When RuPd [R-3m, rhombohedral] is calculated with PBE, the enthalpy of formation is 0.2 eV/atom.
We ran TPSS on W6Cr7 [R-3m, rhombohedral] (remark: doubtful: it includes the strain energy of another functional's geometry) and found that its enthalpy of formation is 0.1 eV/atom.
When InGaAlP3 [P3m1, trigonal] is calculated with PET-OMat-S (machine-learned potential), the enthalpy of formation is -0.4 eV/atom.
We ran RPBE on a sheet of Re2SeS3 and found that its enthalpy of formation is -0.3 eV/atom.